Computed values

Compound	Symmetry	Case	Theory	Remark	Result
Sn3PtS7Te	R3m	Bi substituting for Sn, 1 in 6	SCAN+rVV10	doubtful: it includes the strain energy of another functional's geometry	substitution energy E_sub 1.3 eV
MgPt2Zn2Ga2 intermetallic	R-3m, No. 166	Pt-site Ni (Ni_Pt), 1 in 8	r²SCAN+rVV10	-	substitution energy E_sub 1.1 eV
WMoCr intermetallic	-	(100) film, about 9 Å thick (on the ordered crystal's own axes), with Fe for the outermost Cr	r2SCAN	-	magnetization M 0.2 μB per atom
As5Te7I	P1, No. 1	As-site Se (Se_As) (site 1 of 5), 1 in 10	rev-vdW-DF2	-	substitution energy E_sub 0.5 eV
LaPdTl intermetallic	P31m, No. 157	neutral N in an interstitial position (N_i), 27-atom cell, from the pure elements	r²SCAN+SOC	doubtful: it includes the strain energy of another functional's geometry	defect formation energy -0.7 eV
Cd4ZnSTeSe3	C2	-	PET-MAD-S 1.6 (machine-learned potential)	-	transverse acoustic velocity v_T in polycrystalline form 1.789 km/s; Debye temperature from elastic constants 197.1 K
ScPtNiGa	P-6m2	(11-20) surface, 10.4 Å film	HSE06	-	E_vac − E_F 4.2 eV
InAl5P4Sb2	P3m1, No. 156	Al-site Ga (Ga_Al) (site 1 of 5), 1 in 15	MS1	-	D(E) averaged from about 0.4 eV below to about 0.4 eV above E_F 0.094 states/eV per atom
B2 CoAl	Pm-3m, No. 221	Co-site Mo (Mo_Co), 1 in 16	SG4	-	D(E) averaged from about 0.4 eV below to about 0.4 eV above E_F 0.546 states/eV per atom
Ag2In	-	(101) film, about 8 Å thick ({610} on the underlying cubic axes), with Sn for the outermost In	HSE06	doubtful	D(E) averaged from about 0.2 eV below to about 0.2 eV above E_F 0.301 states/eV per atom
Cs2Y2S3Te(11-20) slab	P3m1, No. 156	4.1 Å film	HISS+SOC	-	calculated VBM–CBM gap 3.4 eV
Ba4SeTe3	Pmmm, No. 47	neutral vacancy on the Ba sublattice (V_Ba) (site 1 of 3), 32-atom cell	HSE06	doubtful	net spin magnetic moment per cell 2 Bohr magnetons
Ga3Al2P3Sb2	R3m	-	r2SCAN	-	heat of formation -0.4 eV/atom
Mn2PdNi9 intermetallic	P4/mmm, No. 123	Mn-site Fe (Fe_Mn), 12.5% Fe	r2SCAN	-	D(E) averaged from about 0.4 eV below to about 0.4 eV above E_F 0.793 states/eV per atom; spin polarisation in the vicinity of the Fermi level -53.64 %; net spin magnetic moment per cell 54.32 Bohr magnetons; max. atomic spin moment m_s 3.603 Bohr magnetons
titanium vanadium molybdenum oxide TiVMo2O6	R3, No. 146	-	PBEsol+DMFT	-	maximum long-time d-shell magnetic moment in the paramagnetic phase 2.245 Bohr magnetons; largest instantaneous d-shell magnetic moment 2.542 Bohr magnetons
Cd4Zn2S5Te	P3m1, No. 156	neutral vacancy on the S sublattice (V_S) (site 2 of 5), 36-atom cell, from the pure elements	PBEsol	-	defect formation energy 2.7 eV